Relaxed structures from a DFT study of Re on Bi's site in BiSbTe3 (P2/m)

They can include metastable forms and reference structures, such as a clean host or a free molecule. Learned potentials proposed many of the starting structures, and made any amorphous part.

A periodic cell (Bi19ReSb20Te60, charge -2), relaxed in r2SCAN+rVV10:
100
Lattice="10.0357 4.3389 -10.3972 -2.5098 13.0166 10.3928 12.5419 4.3389 10.384" pbc="T T T"
Te 11.423 6.178 -6.965
Te 7.612 4.336 -6.71
Te 13.873 6.516 -3.789
Te 9.984 4.337 -3.728
Te 6.294 6.436 -3.719
Te 9.967 8.643 -3.719
Bi 12.538 8.696 -2.058
Bi 4.998 4.301 -2.001
Sb 8.761 6.456 -1.981
Sb 16.328 6.53 -1.985
Sb 8.768 10.817 -2.028
Te 7.528 4.352 -0.017
Te 3.762 6.518 -0.01
Te 11.277 6.507 -0.007
Te 7.529 8.682 -0.019
Te 15.046 8.677 -0.011
Te 11.293 10.838 -0.039
Te 7.514 13.003 -0.031
Te 3.634 1.975 0.198
Te 11.155 15.42 0.194
Te 7.759 17.373 0.192
Re 10.021 17.37 1.852
Bi 9.995 4.331 2.033
Sb 6.276 6.512 1.993
Sb 13.803 6.511 1.977
Bi 2.482 8.666 2.042
Bi 10.016 8.7 2.016
Bi 17.554 8.674 2.007
Sb 21.356 10.846 2.016
Sb 6.29 10.86 1.979
Sb 13.804 10.859 1.968
Bi 10.012 13.029 2.017
Bi 17.542 13.034 2.044
Sb 6.313 15.187 2.011
Sb 13.773 15.214 2.016
Bi 2.477 4.335 2.068
Te 8.925 15.518 3.401
Te 12.162 17.361 3.383
Te 5.078 4.343 3.701
Te 16.236 6.516 3.738
Te 5.084 8.689 3.685
Te 12.605 8.699 3.673
Te 16.228 10.847 3.738
Te 5.121 13.039 3.699
Te 12.595 13.042 3.667
Te 20.155 13.008 3.713
Te 1.165 6.503 3.801
Te 8.706 6.528 3.751
Te 8.699 10.882 3.759
Te 16.196 15.225 3.769
Te 11.353 10.847 6.635
Te 11.348 15.189 6.604
Te 18.877 15.166 6.609
Te 7.511 4.341 6.741
Te 11.365 6.5 6.675
Te 3.806 6.567 6.67
Te -0.07 8.714 6.729
Te 7.449 8.684 6.708
Te 14.976 8.662 6.726
Te 3.823 10.87 6.654
Te 7.473 13.049 6.681
Te 14.976 13.012 6.685
Te 3.819 15.187 6.654
Te 14.946 17.347 6.669
Bi 17.567 17.342 8.321
Bi 10.06 17.39 8.317
Bi 10.056 4.341 8.39
Bi 2.505 8.7 8.363
Bi 10.038 8.689 8.367
Sb 13.781 10.833 8.403
Sb 6.252 10.876 8.392
Bi 2.488 13.026 8.416
Bi 10.043 13.036 8.352
Bi 17.549 12.987 8.366
Sb 6.26 15.194 8.387
Sb 13.779 15.194 8.357
Sb 13.78 6.489 8.48
Sb 6.28 6.575 8.502
Sb -1.259 10.866 8.471
Te 8.754 6.529 10.386
Te 5.031 8.693 10.377
Te 12.533 8.695 10.393
Te 8.777 10.862 10.399
Te 5.021 13.035 10.38
Te 12.534 13.017 10.399
Te 8.782 15.2 10.391
Te 16.295 15.181 10.381
Te 12.542 17.359 10.392
Te 16.283 19.515 10.356
Sb 11.292 10.851 12.41
Bi 7.488 13.032 12.425
Sb 3.73 15.176 12.419
Sb 11.293 15.189 12.374
Bi 15.049 17.358 12.41
Te 10.089 13.035 14.089
Te 13.73 15.201 14.143
Te 10.09 17.367 14.072
Te 6.161 15.171 14.172
Te 8.858 15.201 17.058
Te 12.46 17.367 17.13

A periodic cell (Bi19ReSb20Te60, charge -1, atomic moments summing to 1 μB), relaxed in r2SCAN+rVV10:
100
Lattice="10.0357 4.3389 -10.3972 -2.5098 13.0166 10.3928 12.5419 4.3389 10.384" pbc="T T T"
Te 11.408 6.186 -6.944
Te 7.603 4.329 -6.704
Te 13.859 6.515 -3.766
Te 9.97 4.335 -3.687
Te 6.305 6.449 -3.71
Te 9.966 8.642 -3.69
Bi 5.012 4.32 -2.006
Sb 16.317 6.518 -1.971
Bi 12.543 8.667 -2.04
Sb 8.766 10.815 -2.004
Sb 8.758 6.458 -1.946
Te 7.522 4.346 0.006
Te 3.757 6.492 0.021
Te 11.275 6.503 0.019
Te 7.524 8.676 0.005
Te 15.044 8.675 0.006
Te 11.286 10.854 -0.003
Te 18.789 10.858 -0.003
Te 7.507 13 -0.015
Te 3.65 1.964 0.201
Te 11.175 15.406 0.188
Te 7.755 17.358 0.193
Re 10.024 17.355 1.819
Bi 2.494 4.307 2.046
Sb 6.281 6.504 2.015
Sb 13.807 6.505 2.001
Bi 10.017 8.69 2.041
Bi 17.55 8.669 2.024
Sb 21.351 10.825 2.001
Sb 6.282 10.856 2.01
Sb 13.809 10.852 1.994
Bi 10.024 13.04 2.004
Sb 6.304 15.199 1.987
Sb 13.785 15.204 2.028
Bi 9.994 4.32 2.059
Bi 2.483 8.661 2.059
Bi 17.546 13.026 2.062
Te 8.895 15.496 3.431
Te 12.181 17.355 3.373
Te 5.08 4.335 3.71
Te 5.08 8.684 3.707
Te 12.608 8.689 3.695
Te 5.121 13.034 3.71
Te 12.599 13.035 3.684
Te 20.159 12.995 3.722
Te 1.178 6.48 3.793
Te 8.712 6.52 3.775
Te 16.241 6.508 3.756
Te 16.234 10.839 3.758
Te 8.709 10.886 3.761
Te 16.202 15.214 3.79
Te 11.351 10.846 6.649
Te 11.345 15.189 6.628
Te 18.871 15.151 6.626
Te 3.807 6.548 6.677
Te 11.36 6.499 6.676
Te -0.071 8.695 6.737
Te 7.447 8.683 6.723
Te 14.977 8.657 6.735
Te 3.824 10.865 6.662
Te 7.471 13.043 6.702
Te 14.971 12.999 6.71
Te 3.82 15.175 6.662
Te 14.936 17.338 6.684
Te 7.505 4.335 6.756
Bi 17.552 17.341 8.333
Bi 10.052 17.372 8.349
Bi 10.05 4.34 8.387
Bi 2.515 8.677 8.362
Bi 10.033 8.687 8.38
Sb 13.769 10.837 8.421
Sb 6.263 10.869 8.417
Bi 2.51 13.018 8.389
Bi 10.043 13.03 8.37
Bi 17.554 13.006 8.379
Sb 6.265 15.185 8.416
Sb 13.769 15.184 8.386
Sb 13.779 6.492 8.457
Sb 6.273 6.563 8.505
Sb -1.267 10.853 8.462
Te 5.03 8.683 10.392
Te 12.53 8.677 10.405
Te 8.775 10.855 10.412
Te 5.018 13.026 10.399
Te 12.533 13.007 10.413
Te 8.777 15.192 10.411
Te 16.292 15.173 10.396
Te 12.541 17.353 10.408
Te 16.281 19.512 10.363
Sb 11.296 10.836 12.426
Sb 3.744 15.165 12.428
Sb 11.296 15.184 12.399
Bi 15.055 17.355 12.431
Bi 7.489 13.021 12.45
Te 10.093 13.021 14.103
Te 10.092 17.358 14.091
Te 6.165 15.161 14.195
Te 13.732 15.192 14.159
Te 8.851 15.189 17.061
Te 12.463 17.355 17.124

A periodic cell (Bi9ReSb10Te30, charge +3, net moment 1 μB), relaxed in HSE06:
50
Lattice="-7.5259 8.6777 0.0044 5.0161 4.3389 10.3884 2.5098 8.6777 -10.3928" pbc="T T T"
Sb 1.3 10.81 -8.381
Bi -2.516 13.026 -8.397
Te -3.64 15.478 -6.976
Te 0.101 8.668 -6.726
Te 0.131 12.957 -6.745
Te -1.17 6.522 -3.72
Te 2.448 8.664 -3.679
Te -1.178 10.849 -3.729
Te 2.465 13.032 -3.681
Te -1.192 15.139 -3.701
Te -5.13 12.957 -3.593
Bi 4.968 12.971 -2.09
Bi -2.456 8.667 -2.034
Sb -6.25 10.799 -2.001
Sb 1.26 10.794 -2.007
Bi -2.465 13.027 -2.044
Bi -2.51 17.349 -2.007
Sb 1.251 6.513 -1.94
Sb 1.239 15.179 -1.914
Te -0.012 4.355 0.017
Te 0.012 8.672 0.001
Te 3.804 10.857 0.014
Te 0.016 12.992 0.022
Te -3.748 15.18 0.02
Te 3.807 15.18 0.036
Te 0.029 17.339 0.018
Te -3.903 6.731 0.166
Te -3.901 10.62 0.192
Te -7.279 8.681 0.27
Re -5.056 8.678 1.768
Bi 2.529 4.345 2.008
Sb -1.283 6.469 1.967
Bi 2.466 8.676 2.044
Sb -1.281 10.894 2.023
Sb 6.265 10.876 2.018
Bi 2.455 13.039 2.048
Sb -1.22 15.222 2.005
Te -2.823 8.664 3.337
Te 1.411 1.868 3.436
Te 1.151 6.5 3.722
Te 5.14 8.709 3.671
Te 1.134 10.83 3.737
Te -2.437 13.005 3.683
Te 1.204 15.215 3.745
Te -3.678 10.828 6.648
Te 3.843 6.542 6.659
Te -0.065 13.046 6.697
Te -0.097 8.705 6.763
Bi 2.585 8.655 8.346
Sb -1.232 10.844 8.324

A periodic cell (Bi9ReSb10Te30, charge +2, net moment 2 μB), relaxed in HSE06:
50
Lattice="-7.5259 8.6777 0.0044 5.0161 4.3389 10.3884 2.5098 8.6777 -10.3928" pbc="T T T"
Sb 1.302 10.817 -8.393
Bi -2.504 13.03 -8.382
Te -3.661 15.477 -6.979
Te 0.089 8.658 -6.718
Te 0.113 12.99 -6.723
Te -1.199 6.512 -3.723
Te 2.428 8.662 -3.68
Te -1.188 10.848 -3.739
Te 2.467 13.022 -3.674
Te -1.202 15.154 -3.704
Te -5.125 12.985 -3.634
Bi -2.474 13.034 -2.066
Bi 4.977 12.964 -2.08
Sb 1.247 6.495 -1.965
Bi -2.476 8.671 -2.043
Sb -6.276 10.828 -1.977
Sb 1.25 10.784 -1.989
Bi -2.509 17.331 -2.007
Sb 1.26 15.18 -1.901
Te -0.012 4.352 0.01
Te 0.01 8.685 -0.007
Te 3.764 10.855 -0.002
Te -0.004 12.998 0.015
Te -3.759 15.173 0.017
Te 3.759 15.177 0.008
Te 0.016 17.338 -0.007
Te -3.889 6.72 0.164
Te -7.285 8.679 0.211
Te -3.897 10.632 0.192
Re -5.028 8.668 1.768
Bi 2.512 4.34 2.019
Sb -1.282 6.477 1.994
Bi 2.47 8.681 2.044
Sb -1.268 10.896 2.014
Sb 6.265 10.896 1.997
Bi 2.466 13.037 2.046
Sb -1.231 15.223 2.015
Te 1.39 1.865 3.437
Te -2.807 8.671 3.35
Te 1.158 6.499 3.743
Te 5.135 8.711 3.677
Te 1.144 10.828 3.745
Te -2.43 13.012 3.682
Te 1.202 15.217 3.747
Te 3.817 6.546 6.663
Te -3.674 10.821 6.663
Te -0.09 13.048 6.724
Te -0.102 8.7 6.765
Bi 2.553 8.652 8.347
Sb -1.256 10.837 8.381

A periodic cell (Bi9ReSb10Te30, charge +1, net moment 3 μB), relaxed in HSE06:
50
Lattice="-7.5259 8.6777 0.0044 5.0161 4.3389 10.3884 2.5098 8.6777 -10.3928" pbc="T T T"
Sb 1.316 10.829 -8.409
Bi -2.499 13.039 -8.38
Te -3.634 15.495 -6.972
Te 0.1 8.658 -6.744
Te 0.119 12.995 -6.733
Te -1.205 6.511 -3.711
Te 2.431 8.669 -3.654
Te -1.204 10.84 -3.72
Te -1.202 15.138 -3.668
Te -5.108 13.022 -3.624
Te 2.477 13.007 -3.648
Sb 1.248 6.502 -1.967
Bi -2.487 8.669 -2.028
Sb -6.286 10.842 -1.984
Sb 1.245 10.796 -1.982
Bi -2.479 13.024 -2.044
Bi 4.983 12.967 -2.041
Bi -2.504 17.331 -1.988
Sb 1.258 15.171 -1.907
Te -0.016 4.347 -0.005
Te 0.003 8.69 0.003
Te 3.756 10.851 0
Te 0.001 13.001 0.013
Te -3.76 15.176 0.02
Te 3.763 15.177 0.01
Te 0.02 17.327 -0.003
Te -3.888 6.711 0.154
Te -7.302 8.684 0.164
Te -3.889 10.647 0.168
Re -5.035 8.678 1.734
Bi 2.505 4.339 2.011
Sb -1.285 6.495 1.979
Bi 2.474 8.683 2.044
Sb -1.27 10.875 2.005
Sb 6.294 10.886 1.988
Bi 2.474 13.037 2.039
Sb -1.23 15.214 2.012
Te 1.401 1.865 3.433
Te -2.827 8.673 3.355
Te 1.158 6.503 3.722
Te 5.134 8.698 3.661
Te 1.156 10.832 3.738
Te -2.441 13.007 3.669
Te 1.205 15.22 3.739
Te 3.795 6.531 6.688
Te -3.685 10.825 6.694
Te -0.093 13.039 6.732
Te -0.108 8.681 6.761
Bi 2.542 8.65 8.34
Sb -1.259 10.833 8.379

A periodic cell (Bi9ReSb10Te30, net moment 2 μB), relaxed in HSE06 with forces of up to 0.10 eV/Å left:
50
Lattice="-7.5259 8.6777 0.0044 5.0161 4.3389 10.3884 2.5098 8.6777 -10.3928" pbc="T T T"
Sb 1.317 10.837 -8.421
Bi -2.487 13.043 -8.383
Te -3.63 15.488 -6.988
Te 0.113 8.666 -6.749
Te 0.123 13.001 -6.725
Te -1.213 6.511 -3.717
Te 2.425 8.684 -3.662
Te -1.214 10.836 -3.715
Te -1.212 15.137 -3.672
Te -5.103 13.044 -3.635
Te 2.48 13 -3.638
Bi -2.497 13.019 -2.051
Sb 1.246 6.499 -1.99
Bi -2.507 8.664 -2.016
Sb 1.252 10.799 -1.972
Bi 5.007 12.963 -2.031
Bi -2.495 17.325 -2.002
Sb -6.304 10.848 -1.935
Sb 1.269 15.159 -1.893
Te -0.001 4.33 -0.039
Te 0.002 8.691 0.009
Te 3.743 10.846 -0.007
Te 0.004 13.015 0.008
Te -3.757 15.185 0.01
Te 3.75 15.178 -0.016
Te 0.013 17.322 -0.002
Te -7.294 8.7 0.145
Te -3.885 6.707 0.165
Te -3.889 10.652 0.172
Re -5.014 8.677 1.764
Bi 2.494 4.337 2.006
Sb -1.288 6.502 1.99
Bi 2.47 8.679 2.043
Sb -1.275 10.861 2.023
Sb 6.304 10.892 1.988
Bi 2.473 13.028 2.033
Sb -1.229 15.209 2.006
Te -2.817 8.66 3.334
Te 1.39 1.866 3.4
Te 1.162 6.508 3.742
Te 5.145 8.704 3.657
Te -2.446 13.003 3.673
Te 1.205 15.214 3.736
Te 1.17 10.829 3.752
Te 3.781 6.535 6.705
Te -3.677 10.829 6.692
Te -0.104 8.681 6.759
Te -0.097 13.018 6.75
Bi 2.513 8.661 8.336
Sb -1.253 10.838 8.407

A periodic cell (Bi9ReSb10Te30, charge -1, net moment 1 μB), relaxed in HSE06:
50
Lattice="-7.5259 8.6777 0.0044 5.0161 4.3389 10.3884 2.5098 8.6777 -10.3928" pbc="T T T"
Sb 1.301 10.843 -8.409
Bi -2.493 13.045 -8.372
Te -3.634 15.493 -7.026
Te 0.115 8.665 -6.744
Te 0.119 13.023 -6.713
Te -1.209 6.506 -3.721
Te 2.422 8.685 -3.679
Te -1.212 10.844 -3.721
Te -1.219 15.133 -3.676
Te -5.108 13.046 -3.631
Te 2.503 12.983 -3.645
Sb 1.246 6.494 -2
Bi -2.527 8.672 -2.009
Sb 1.276 10.801 -1.977
Bi -2.491 13.005 -2.041
Bi 5.039 12.976 -2.01
Bi -2.49 17.311 -1.995
Sb -6.31 10.857 -1.892
Sb 1.293 15.149 -1.886
Te 0.015 4.315 -0.06
Te 0.003 8.691 0.006
Te 3.729 10.842 -0.013
Te 0.014 13.029 -0.009
Te -3.755 15.196 -0.001
Te 3.735 15.177 -0.035
Te 0.012 17.312 -0.005
Te -3.876 6.728 0.182
Te -7.298 8.701 0.173
Te -3.892 10.635 0.177
Re -5.014 8.682 1.795
Bi 2.493 4.34 2.014
Sb -1.281 6.513 1.988
Bi 2.471 8.678 2.035
Sb -1.274 10.844 2.015
Sb 6.305 10.882 1.998
Bi 2.47 13.025 2.021
Sb -1.237 15.202 1.996
Te -2.823 8.655 3.306
Te 1.382 1.862 3.36
Te 1.157 6.502 3.745
Te 5.147 8.687 3.664
Te 1.171 10.825 3.749
Te -2.45 12.987 3.678
Te 1.201 15.209 3.738
Te 3.77 6.543 6.711
Te -3.663 10.836 6.694
Te -0.107 13.006 6.743
Te -0.11 8.7 6.757
Bi 2.494 8.681 8.357
Sb -1.244 10.86 8.415

A periodic cell (Bi9ReSb10Te30, charge -2), relaxed in HSE06 with forces of up to 0.10 eV/Å left:
50
Lattice="-7.5259 8.6777 0.0044 5.0161 4.3389 10.3884 2.5098 8.6777 -10.3928" pbc="T T T"
Sb 1.294 10.854 -8.384
Bi -2.544 13.026 -8.333
Te -3.619 15.51 -7.002
Te 0.126 8.666 -6.725
Te 0.109 13.025 -6.706
Te -1.225 6.495 -3.721
Te 2.412 8.707 -3.681
Te -1.212 10.862 -3.721
Te 2.492 12.983 -3.657
Te -5.093 13.112 -3.669
Te -1.221 15.143 -3.668
Bi -2.517 12.999 -2.056
Sb 1.234 6.477 -2.026
Bi -2.561 8.669 -1.981
Sb 1.278 10.8 -1.968
Bi 5 12.98 -1.975
Bi -2.504 17.293 -1.964
Sb 1.284 15.145 -1.857
Sb -6.343 10.837 -1.85
Te 0.005 4.325 -0.058
Te 3.768 6.54 -0.015
Te -0.014 8.709 0.026
Te 3.719 10.834 -0.004
Te 0.011 13.055 0.002
Te 3.736 15.16 -0.04
Te 0.012 17.331 -0.018
Te -7.287 8.729 0.141
Te -3.88 6.741 0.209
Te -3.903 10.627 0.219
Re -5.042 8.677 1.815
Bi 2.443 4.362 2.031
Sb -1.326 6.51 1.977
Sb -1.301 10.849 1.989
Bi 2.457 13.012 2.033
Sb -1.265 15.178 1.972
Bi 2.419 8.667 2.056
Sb 6.307 10.831 2.068
Te -2.864 8.671 3.307
Te 1.394 1.848 3.364
Te 5.144 8.694 3.675
Te -2.462 13.014 3.665
Te 1.122 6.51 3.779
Te 1.156 10.827 3.765
Te 1.176 15.2 3.751
Te 3.763 6.534 6.744
Te -0.13 8.706 6.743
Te -3.655 10.846 6.695
Te -0.119 13.014 6.757
Bi 2.453 8.691 8.37
Sb -1.283 10.859 8.407

A periodic cell (Bi9ReSb10Te30, charge +4), relaxed in HSE06:
50
Lattice="-7.5259 8.6777 0.0044 5.0161 4.3389 10.3884 2.5098 8.6777 -10.3928" pbc="T T T"
Sb 1.277 10.816 -8.381
Bi -2.501 12.99 -8.426
Te -3.633 15.48 -6.998
Te 0.115 12.963 -6.763
Te 0.108 8.674 -6.725
Te -1.206 6.522 -3.717
Te 2.475 8.677 -3.724
Te -1.19 10.838 -3.716
Te 2.452 13.062 -3.672
Te -1.197 15.137 -3.714
Te -5.144 12.943 -3.593
Bi 4.97 12.953 -2.109
Sb 1.238 6.513 -1.963
Bi -2.465 8.667 -2.03
Sb -6.248 10.783 -1.996
Sb 1.255 10.81 -2.013
Bi -2.474 13.022 -2.05
Bi -2.506 17.353 -2.039
Sb 1.215 15.187 -1.921
Te -0.027 4.408 0.017
Te 3.76 6.497 0.03
Te 0.005 8.681 -0.004
Te 3.805 10.86 0.021
Te -0.002 12.944 0.035
Te 0.013 17.341 0.023
Te 3.789 15.171 0.067
Te -3.951 6.755 0.2
Te -3.91 10.587 0.235
Te -7.262 8.693 0.304
Re -5.084 8.691 1.838
Sb -1.288 6.458 1.934
Bi 2.584 4.38 1.978
Bi 2.466 8.694 2.033
Sb -1.279 10.893 2.017
Sb 6.257 10.88 2.003
Sb -1.219 15.245 2.03
Bi 2.455 13.015 2.058
Te -2.847 8.651 3.338
Te 1.417 1.878 3.416
Te 1.155 6.493 3.672
Te 5.139 8.735 3.68
Te 1.12 10.82 3.745
Te -2.446 13.003 3.692
Te 1.213 15.217 3.742
Te -3.697 10.816 6.624
Te 3.854 6.548 6.696
Te -0.081 13.06 6.691
Te -0.122 8.683 6.78
Sb -1.246 10.85 8.323
Bi 2.577 8.664 8.372

A periodic cell (Bi9ReSb10Te30, charge +4, net moment 2 μB), relaxed in HSE06 with forces of up to 0.13 eV/Å left:
50
Lattice="-7.5259 8.6777 0.0044 5.0161 4.3389 10.3884 2.5098 8.6777 -10.3928" pbc="T T T"
Te -4.764 17.35 -10.092
Sb 1.28 10.829 -8.366
Bi -2.53 13.017 -8.385
Te -3.652 15.478 -6.973
Te 0.106 8.669 -6.709
Te 0.117 12.965 -6.717
Te -1.156 6.54 -3.728
Te 2.457 8.656 -3.695
Te -1.181 10.849 -3.746
Te 2.452 13.007 -3.697
Te -1.195 15.15 -3.704
Te -5.13 12.966 -3.602
Bi -2.469 13.037 -2.053
Bi 4.951 12.977 -2.099
Bi -2.458 8.668 -2.048
Sb -6.256 10.804 -2.022
Sb 1.253 10.787 -2.035
Bi -2.515 17.361 -2.011
Sb 1.255 6.516 -1.937
Sb 1.225 15.181 -1.93
Te -0.03 4.362 0.017
Te -0.004 8.658 0.004
Te 3.797 10.856 0.004
Te 0.016 12.989 0.022
Te -3.751 15.17 0.017
Te 3.805 15.186 0.021
Te 0.036 17.339 0.019
Te -3.911 6.732 0.188
Te -3.91 10.617 0.209
Re -5.054 8.678 1.775
Bi 2.502 4.341 2.015
Sb -1.295 6.49 1.986
Sb -1.296 10.894 2.029
Sb 6.266 10.883 2.027
Bi 2.445 13.035 2.046
Sb -1.235 15.218 2.007
Bi 2.473 8.692 2.053
Te 1.393 1.859 3.444
Te -2.833 8.672 3.363
Te 1.15 6.501 3.732
Te 5.127 8.697 3.683
Te 1.139 10.833 3.748
Te -2.454 13.002 3.684
Te 1.187 15.206 3.751
Te 3.835 6.548 6.648
Te -3.675 10.83 6.645
Te -0.101 8.707 6.741
Te -0.077 13.054 6.678
Bi 2.575 8.654 8.338
Sb -1.234 10.843 8.308

A periodic cell (Bi9ReSb10Te30, charge +3, net moment 1 μB), relaxed in DD-RSH-CAM:
50
Lattice="-7.5259 8.6777 0.0044 5.0161 4.3389 10.3884 2.5098 8.6777 -10.3928" pbc="T T T"
Sb 1.301 10.816 -8.38
Bi -2.506 13.025 -8.373
Te -3.641 15.472 -6.94
Te 0.099 8.665 -6.694
Te 0.116 12.976 -6.694
Te -1.172 6.519 -3.756
Te -1.189 10.853 -3.771
Te 2.442 8.665 -3.708
Te 2.467 13.027 -3.709
Te -1.199 15.15 -3.734
Te -5.119 12.974 -3.632
Bi -2.472 13.024 -2.058
Bi 4.985 12.972 -2.098
Sb 1.254 6.504 -1.963
Bi -2.462 8.665 -2.049
Sb -6.262 10.802 -2.015
Sb 1.256 10.802 -2.022
Bi -2.506 17.351 -2.025
Sb 1.245 15.179 -1.939
Te -0.015 4.342 0.021
Te 0.011 8.667 0.011
Te 3.788 10.858 0.013
Te 0.019 12.996 0.026
Te -3.746 15.18 0.022
Te 3.792 15.181 0.024
Te 0.022 17.35 0.024
Te -3.897 6.716 0.164
Te -3.889 10.626 0.191
Te -7.3 8.678 0.266
Re -5.039 8.674 1.799
Bi 2.523 4.345 2.02
Sb -1.282 6.478 1.989
Sb -1.275 10.892 2.028
Sb 6.276 10.879 2.018
Sb -1.221 15.222 2.018
Bi 2.474 8.677 2.065
Bi 2.463 13.037 2.065
Te -2.801 8.673 3.375
Te 1.409 1.875 3.471
Te 5.136 8.696 3.706
Te -2.436 13.007 3.711
Te 1.159 6.49 3.764
Te 1.146 10.823 3.777
Te 1.205 15.215 3.782
Te 3.82 6.54 6.62
Te -3.68 10.828 6.605
Te -0.083 8.693 6.717
Te -0.059 13.047 6.667
Bi 2.565 8.655 8.333
Sb -1.229 10.838 8.309

A periodic cell (Bi9ReSb10Te30, charge +2, net moment 2 μB), relaxed in DD-RSH-CAM with forces of up to 0.15 eV/Å left:
50
Lattice="-7.5259 8.6777 0.0044 5.0161 4.3389 10.3884 2.5098 8.6777 -10.3928" pbc="T T T"
Sb 1.3 10.819 -8.391
Bi -2.506 13.027 -8.371
Te -3.65 15.489 -6.954
Te 0.088 8.66 -6.697
Te 0.107 12.99 -6.698
Te -1.196 10.851 -3.768
Te -1.206 6.516 -3.748
Te 2.431 8.667 -3.706
Te -5.122 12.992 -3.657
Te 2.466 13.02 -3.699
Te -1.206 15.157 -3.731
Bi -2.478 13.033 -2.079
Bi 4.985 12.966 -2.096
Sb 1.246 6.495 -1.977
Bi -2.482 8.675 -2.044
Sb -6.281 10.826 -1.98
Sb 1.248 10.791 -2.001
Bi -2.503 17.336 -2.027
Sb 1.256 15.18 -1.922
Te -0.01 4.352 0.003
Te 0.01 8.684 -0.002
Te 3.76 10.857 -0.003
Te -0.006 12.998 0.012
Te -3.755 15.174 0.017
Te 3.761 15.177 0.004
Te 0.015 17.338 -0.006
Te -3.889 6.704 0.164
Te -7.297 8.672 0.21
Te -3.884 10.648 0.186
Re -5.022 8.677 1.779
Bi 2.513 4.336 2.028
Sb -1.277 6.482 1.999
Sb -1.268 10.887 2.02
Sb 6.267 10.887 2.001
Sb -1.23 15.223 2.021
Bi 2.474 8.683 2.056
Bi 2.467 13.036 2.056
Te -2.817 8.664 3.397
Te 1.395 1.851 3.482
Te 5.128 8.703 3.707
Te -2.427 13.013 3.709
Te 1.165 6.497 3.775
Te 1.152 10.826 3.781
Te 1.206 15.217 3.778
Te 3.807 6.545 6.639
Te -3.677 10.823 6.625
Te -0.093 8.7 6.739
Te -0.088 13.045 6.7
Bi 2.545 8.655 8.338
Sb -1.258 10.837 8.378

A periodic cell (Bi9ReSb10Te30, charge +1, net moment 3 μB), relaxed in DD-RSH-CAM:
50
Lattice="-7.5259 8.6777 0.0044 5.0161 4.3389 10.3884 2.5098 8.6777 -10.3928" pbc="T T T"
Sb 1.314 10.828 -8.405
Bi -2.498 13.037 -8.368
Te -3.634 15.498 -6.949
Te 0.1 8.657 -6.716
Te 0.117 12.992 -6.702
Te -1.209 10.842 -3.754
Te -1.207 6.511 -3.745
Te 2.431 8.672 -3.682
Te -5.112 13.027 -3.653
Te 2.471 13.009 -3.679
Te -1.202 15.142 -3.701
Bi -2.483 13.023 -2.054
Bi 4.989 12.97 -2.051
Sb 1.248 6.504 -1.971
Bi -2.49 8.67 -2.037
Sb -6.29 10.844 -1.988
Sb 1.244 10.801 -1.988
Bi -2.502 17.331 -1.999
Sb 1.257 15.171 -1.914
Te -0.016 4.347 -0.006
Te 0.002 8.689 0.005
Te 3.756 10.853 0.001
Te 0 13 0.013
Te -3.758 15.175 0.022
Te 3.765 15.18 0.011
Te 0.02 17.33 -0.002
Te -3.888 6.704 0.156
Te -7.307 8.68 0.17
Te -3.883 10.651 0.173
Re -5.031 8.677 1.748
Bi 2.505 4.34 2.022
Sb -1.281 6.491 1.984
Sb -1.264 10.874 2.01
Sb 6.291 10.88 1.991
Bi 2.477 13.035 2.05
Sb -1.229 15.21 2.016
Bi 2.477 8.682 2.055
Te -2.823 8.673 3.376
Te 1.404 1.862 3.462
Te 5.133 8.695 3.692
Te -2.439 13.006 3.698
Te 1.162 6.501 3.759
Te 1.161 10.829 3.774
Te 1.209 15.221 3.773
Te 3.791 6.531 6.65
Te -0.109 8.679 6.732
Te -3.686 10.822 6.659
Te -0.094 13.042 6.704
Bi 2.536 8.654 8.33
Sb -1.26 10.835 8.377

A periodic cell (Bi9ReSb10Te30, net moment 2 μB), relaxed in DD-RSH-CAM with forces of up to 0.11 eV/Å left:
50
Lattice="-7.5259 8.6777 0.0044 5.0161 4.3389 10.3884 2.5098 8.6777 -10.3928" pbc="T T T"
Sb 1.315 10.836 -8.416
Bi -2.487 13.04 -8.372
Te -3.625 15.493 -6.968
Te 0.113 8.665 -6.722
Te 0.123 12.997 -6.696
Te -1.216 6.512 -3.752
Te 2.425 8.688 -3.69
Te -1.219 10.837 -3.75
Te -5.107 13.046 -3.664
Te 2.474 13.001 -3.669
Te -1.211 15.141 -3.705
Bi -2.5 13.017 -2.06
Sb 1.245 6.503 -1.994
Bi -2.51 8.665 -2.024
Sb 1.25 10.804 -1.978
Bi 5.012 12.966 -2.039
Bi -2.495 17.326 -2.014
Sb -6.306 10.85 -1.941
Sb 1.267 15.159 -1.9
Te -0.002 4.333 -0.038
Te 0.001 8.69 0.01
Te 3.745 10.847 -0.005
Te 0.002 13.012 0.009
Te -3.756 15.184 0.011
Te 3.754 15.182 -0.013
Te 0.014 17.325 0
Te -3.887 6.704 0.17
Te -7.297 8.695 0.151
Te -3.884 10.654 0.179
Re -5.014 8.677 1.776
Bi 2.496 4.338 2.017
Sb -1.283 6.498 1.995
Sb -1.27 10.859 2.029
Sb 6.302 10.887 1.992
Bi 2.476 13.027 2.044
Sb -1.228 15.206 2.01
Bi 2.473 8.678 2.054
Te -2.822 8.657 3.349
Te 1.398 1.861 3.426
Te 5.144 8.702 3.686
Te -2.443 13.001 3.702
Te 1.166 6.505 3.778
Te 1.174 10.827 3.785
Te 1.209 15.214 3.769
Te 3.779 6.536 6.668
Te -0.108 8.679 6.732
Te -3.678 10.827 6.658
Te -0.1 13.023 6.721
Bi 2.508 8.666 8.328
Sb -1.254 10.84 8.405
